Computed values

reaction Rh(acac)3(g) + 9 (CH3)2NNH2(g) → Rh(s) + 9 CH3NCH2(g) + 9 HCN(g) + 6 CO(g) + 39/2 H2(g), acac: acetylacetonate / ωB97M(2) with measured sublimation enthalpies (remark: the same calculation in ωB97M-V missed its lab check) / heat of reaction at 298 K (ΔH) 17.68 eV
the reaction Pt(CH3)3Cp(g) + SiH2I2(g) → PtSi(s) + CpH(g) + 3/2 C2H4(g) + H2(g) + 2 HI(g) / ωB97M(2) with measured sublimation enthalpies and rev-vdW-DF2's formation energy of the solid (remark: the same calculation in ωB97M-V missed its lab check) / heat of reaction at 298 K (ΔH) -0.12 eV
the reaction NbI5(g) + 13/4 SiH2Cl2(g) → NbSi2(s) + 5/4 SiI4(g) + 13/2 HCl(g) / ωB97M(2) with measured sublimation enthalpies and rev-vdW-DF2's formation energy of the solid (remark: the same calculation in ωB97M-V missed its lab check) / heat of reaction at 298 K (ΔH) 2.46 eV
NiSi$_{2}$(s) formation via Ni(CH$_{2}$CHCH$_{2}$)$_{2}$(g) + 2/3 Si$_{3}$H$_{8}$(g) → NiSi$_{2}$(s) + 3 C$_{2}$H$_{2}$(g) + 14/3 H$_{2}$(g) / ωB97M-V with measured sublimation enthalpies and rev-vdW-DF2's formation energy of the solid (remark: this method missed its lab check) / heat of reaction at 298 K (ΔH) 3.21 eV
reaction Mo(CH2CHCH2)Cp(CO)2(g) + 5/2 N2H4(g) → Mo(s) + CH2CCH2(g) + 5 HCN(g) + 2 CO(g) + 11/2 H2(g) / ωB97M-V with measured sublimation enthalpies (remark: this method missed its lab check) / heat of reaction at 298 K (ΔH) 5.71 eV
reaction 1/2 [Al(N(CH3)2)3]2(g) + CoCp(CO)2(g) + H2(g) → CoAl(s) + CH3CHCH2(g) + 3 CH3NCH2(g) + C2H4(g) + 2 CO(g) / ωB97M(2) with measured sublimation enthalpies and rev-vdW-DF2's formation energy of the solid (remark: the same calculation in ωB97M-V missed its lab check) / heat of reaction at 298 K (ΔH) 6.32 eV
reaction Ru(CH2CHCHCH2)(CO)3(g) + 2 H2(g) → Ru(s) + 3/2 C2H4(g) + 3 CO(g) + CH4(g) / ωB97M(2) with measured sublimation enthalpies (remark: the same calculation in ωB97M-V missed its lab check) / heat of reaction at 298 K (ΔH) 1.06 eV
MoCl$_{5}$(g) + 13/2 SiHCl$_{3}$(g) → MoSi$_{2}$(s) + 9/2 SiCl$_{4}$(g) + 13/2 HCl(g) / ωB97M-V with measured sublimation enthalpies and rev-vdW-DF2's formation energy of the solid (remark: this method missed its lab check) / heat of reaction at 298 K (ΔH) -1.40 eV